Ag3Ru4Te8SeCl in Pmn21, orthorhombic | DFT-r2SCAN | formation energy from the elements -0.33 eV per atom
HfSnO4 in P21/c | DFT-r2SCAN | high-frequency dielectric constant ε∞ (r2SCAN) 4.27
Sr2AuTe in Cmcm, orthorhombic, (010) slab, another cut | r2SCAN+rVV10 | surface formation energy 0.42 J/m^2
Ta3Os in Pm-3n, (321) surface | DFT-r2SCAN | work function Φ 3.98 eV
Ti6Sn7O26 in C2/c, monoclinic, (100) slab | DFT-r2SCAN | ionization energy 8.04 eV
CaZr3S6 in C2/m | r2SCAN+rVV10, from the Fermi surface | mean plasma energy ħω_p 3.49 eV
MgGa2GeN4 in Pmn21, orthorhombic, temperature: 300 | Boltzmann equation in the hybrid HSE06 | average lattice thermal conductivity at room temperature from the Boltzmann transport equation (HSE06) 95.21 W/mK | phonon thermal conductivity κph in the direction where it is lowest, from the Boltzmann equation with HSE06 at room temperature 90.59 W/mK | max-to-min anisotropy ratio of the phonon thermal conductivity at room temperature from HSE06 BTE calculations 1.09 | phonon ⟨Γ/ω⟩ at room temperature (HSE06, BTE) 0.43 % | coherence fraction κC/κL at room temperature (HSE06, BTE) 0.17 %
CuGaGeSiAs2P2 in P1, triclinic | DFT-HSE06 | formation energy from the elements -0.24 eV per atom